First-principles data

Crystal	Space group	Case	Functional	Remark	Result
ZrIrCo5Ge6	Cmm2	-	GGA-PBEsol	-	theoretical density 9.787 g cm⁻³; nearest-neighbor distance averaged over all atoms 2.425 angstrom; unit-cell parameter a 5.016 angstrom; lattice constant b 8.886 angstrom; length of lattice vector c 7.719 angstrom; average nearest-neighbor distance at the 10-coordinate Ir site 2.545 angstrom
TlBr	-	2D sheet, +3.2% biaxial strain in its plane	GGA-PBE	-	ionisation energy 5.7 eV
HfSnSe4	P2/m	-	PBE+D3(BJ)	-	theoretical density 6.744 g cm⁻³; nearest-neighbor distance averaged over all atoms 2.687 angstrom; unit-cell parameter a 6.025 angstrom; lattice constant b 3.759 angstrom; length of lattice vector c 6.668 angstrom; conventional unit-cell parameter β 91.59 degrees
Ti2Co3Al3	P-4m2	+0.75% biaxial strain in the (001) plane	GGA-PBE	-	lattice strain perpendicular to the (001) planes -0.873 %
FeCl2	C2/m	-	GGA-PBE	not the ground state; doubtful	average DOS within approximately ±0.4 eV of the Fermi level 0.891 states/eV per atom
Fe6Co5Ni	Pmmm	-	MACE-MPA-0 (machine-learned potential)	-	average volume per atom 12 Å3/atom
Ni3Cu4	I4/mmm	at 16 GPa	WC	-	average DOS within approximately ±0.2 eV of the Fermi level 0.843 states/eV per atom; near-E_F spin polarization -37.39 %; maximum spin magnetic moment on a single atom 0.365 Bohr magnetons
InGa2AlSb4	P1	P1 order with 80% unlike pairs	PET-OMat-S (machine-learned potential)	-	enthalpy of formation -0.1 eV per atom